Computed values

| formula | symmetry | system | measured | theory | remark | result |
|---|---|---|---|---|---|---|
| 4H-Cu | P63/mmc | (0001) surface, 6.2 Å film | Cu (Fm-3m): mean surface energy = 1.67 J/m² | LDA (VWN) | doubtful: it includes the strain energy of another functional's geometry | surface formation energy 1.8 J/m² |
| MgZnO2 | - | slab cut parallel to the (11-20) plane, ~8 Å thick ({110} of the parent cubic lattice), outermost Zn replaced by Cu | - | DFT-PBEsol | - | max. atomic spin moment m_s 0.538 μ_B |
| In5GaSe4S2 | Cm, #8 | - | - | HSE06@PBE | - | theoretical direct band gap 1.185 eV |
| HfTiO4(100) surface | C2/m, #12 | slab thickness = 12.1 Å | - | DFT-PBEsol | - | theoretical direct band gap 3.114 eV |
| HfZr2CN2 | I4mm | W substituting for Hf, 1 in 5 | - | PET-OMat-S (machine-learned potential) | - | substitutional energy 3.5 eV |
| Bi2Sb4Se6Te3 | C2/m, #12 | 2D slab, 1-layer slab | - | PET-OMat-S+D3(BJ) (machine-learned potential) | - | E_f -0.2 eV atom⁻¹ |
| MgIn3(100) surface | I4/mmm, #139 | slab thickness = 6.9 Å | - | DFT (r2SCAN) | - | vacuum work function 4.1 eV |
| ThTe3 | P21/m, #11 | 2D slab, 1-layer slab | - | rVV10 | - | E_f -0.9 eV atom⁻¹ |
| LaRu3Si2 | P6/mmm | Ba substituting for La, 1 in 6 | - | SCAN | doubtful: it includes the strain energy of another functional's geometry | substitutional energy 1.0 eV |
| TiPtSi2 | - | slab cut parallel to the (010) plane, slab thickness of about 9 Å, surface indexed in the ordered cell | - | DFT (r2SCAN) | - | DOS near E_F (about ±0.2 eV) 0.496 states/eV per atom |
| Fe3Co2Pt | P2/m, #10 | - | - | EAM (force field) | - | Hill-averaged shear modulus G_H 78.30 GPa; VRH-averaged elastic modulus E 209.9 GPa; Hill-averaged Poisson ratio 0.340; v_L (polycrystal) 5.292 km s⁻¹; isotropic aggregate V_S 2.603 km s⁻¹; Θ_D (elastic) 385.4 K |
| Ni9Al2Ge(0001) surface | P-3m1, #164 | slab thickness = 6.1 Å | - | DFT (r2SCAN) | - | total magnetic moment per atom 0.3 μB/atom |
| LiSr2CoN2 | P42/mnm, #136 | neutral lithium antisite on the cobalt site (Li_Co), 24-atom supercell | - | TPSS | - | theoretical largest energy gap near the Fermi level 0.458 eV; theoretical energy of the lowest unoccupied state relative to the highest occupied state 0.458 eV |
| SnGeTe2(010) surface | Cm, #8 | slab thickness = 8.6 Å | - | DFT (LDA) | - | EA 4.1 eV |
| TiFeCl6 | R3, #146 | - | - | rev-vdW-DF2 | - | unit-cell parameter a 6.036 angstrom; lattice parameter c 17.14 angstrom; density 2.914 g/cm^3; nearest-neighbor distance averaged over all atoms 2.371 angstrom; average interlayer distance d 5.713 angstrom |
| AlN(110) surface | F-43m, #216 | slab thickness = 7.7 Å | AlN (P63mc): ionisation energy = 9.5 eV (air-exposed epitaxial film, unchanged after sputter and anneal, synchrotron ARUPS) | DFT-PBEsol | - | ionization potential (IP) 5.5 eV |